Calculated properties

Calculations on AlW2V3(110) [No. 123] (t_film = 8.8 Å) with r2SCAN+D3(BJ) yield a DOS near E_F (about ±0.2 eV) of 0.873 states/eV per atom.
With hybrid DFT (HSE06), we obtain for Y substituting for Zr in ZrNiCuSi2 [I-4m2] (1 in 5) a substitution energy of -0.01 eV.
With DFT-PBEsol, we obtain for a (10-10) slab of Fe2Ge (approx. thickness 11 Å, Ni instead of the outermost Fe) an average distance from each atom to its closest neighbor of 2.389 Å, a vertical distance between the top and bottom atoms of 9.831 Å and a nearest-neighbor distance between a substituted site and the rest of the film of 2.311 Å.
With WC, we obtain for a neutral platinum monovacancy in PtPdCaGe2 [No. 119] (25-atom supercell) a DOS near E_F (about ±0.4 eV) of 0.493 states/eV per atom.
Calculations on Cd2STe [P3m1] with hybrid DFT (HSE06) yield a computed largest gap near E_F of 0.851 eV and a computed energy separation between the highest filled and lowest empty states of 0.851 eV.
Calculations on Cu3Ti2Ta2 [No. 156] with DFT-PBEsol yield an E_form of -0.04 eV/atom.
With hybrid DFT (HSE06), we obtain for the (010) surface plane of BaZnO2 (barium zinc oxide) [No. 33] (t_film = 11.0 Å) an EA of 1.08 eV.
With PBEsol+DMFT, we obtain for a boron dopant on an oxygen site in O1-nickel(IV) oxide (1 out of 18) a largest screened d-shell local moment in the paramagnetic phase of 0.887 μB and a largest instantaneous d-shell magnetic moment of 1.412 μB.
With DFT (r2SCAN), we obtain for a titanium dopant on a niobium site in A15 RhNb3 (1 out of 24) a unit cell dimension a of 5.142 Å, a ⟨d⟩ from the doped site to its 14 NNs of 2.978 Å and a relative change in volume per atom of -0.374 %.
With HISS, we obtain for a (100) slab of CuAuYSi2 (approx. thickness 10 Å, Pd instead of the outermost Au) a DOS near E_F (about ±0.2 eV) of 0.227 states/eV per atom.
With DFT (r2SCAN), we obtain for a neutral Ta vacancy (site 2 of 2) in Ca3TaO6 [R-3] (40-atom cell) a DOS near E_F (about ±0.4 eV) of 0.096 states/eV per atom.
With DFT-PBEsol, we obtain for a neutral yttrium-on-palladium antisite (next to 8 Au and 4 Pd) in Au4Pd3Y [No. 12] (32-atom simulation cell, with respect to the elemental phases) a formation energy of -2.46 eV.
With HSE12s, we obtain for a neutral Sn-on-Zn antisite in BaCaZn2Sn2 [P-3m1] (24-atom cell) a DOS near E_F (about ±0.4 eV) of 0.179 states/eV per atom.
With MACE-MPA-0 (machine-learned potential), we obtain for a neutral gold-on-niobium antisite in AlAuNb [No. 187] (36-atom simulation cell, with respect to the elemental phases) a formation energy of 0.21 eV.
Calculations on InGeI3(110) [No. 63] (t_film = 8.3 Å) with hybrid DFT (HSE06) yield an EA of 3.37 eV.
Calculations on the (10-10) surface of D019 WIr3 [P63/mmc] (19.0 Å film) with DFT-PBEsol yield a computed VBM–CBM gap of 0.00 eV.
With r2SCAN+rVV10, we obtain for the (100) surface of NiAgCu2 [I4/mmm] (3.7 Å film) a DOS near E_F (about ±0.2 eV) of 0.527 states/eV per atom.
With HSE06+D3, we obtain for In3TeSeS [No. 156] a computed largest gap near E_F of 1.074 eV and a computed energy separation between the highest filled and lowest empty states of 1.074 eV.
Calculations on the (110) surface of RhCo2Ni2Al5 [P4/mmm] (6.1 Å film) with DFT-PBEsol (remark: doubtful) yield a spin polarization near the Fermi level of -0.61 %.
Calculations on a neutral copper monovacancy in Ga9Cu2Y3 [No. 12] (28-atom simulation cell, with respect to the elemental phases) with DFT (r2SCAN) yield a formation energy of 0.57 eV.
With DFT-PBEsol, we obtain for Ga4Y(100) [No. 74] (t_film = 4.4 Å) a γ_surf of 1.01 J/m^2.
Calculations on Np2NSb(11-20) [No. 166] (t_film = 6.7 Å) with DFT-PBEsol (remark: doubtful: the result may have an error that comes from the set-up or the analysis) yield a highest spin moment of any atom of 2.991 μB.
With optPBE-vdW, we obtain for CuFeO(110) [No. 129] (t_film = 8.0 Å) (remark: not the ground state) a work function of 4.62 eV.
With hybrid DFT (HSE06), we obtain for Ba9K9Sb8Te [No. 1] (middle pair) (remark: doubtful: it includes the strain energy of another functional's geometry) an energy of the pair relative to the two isolated defects of 0.084 eV.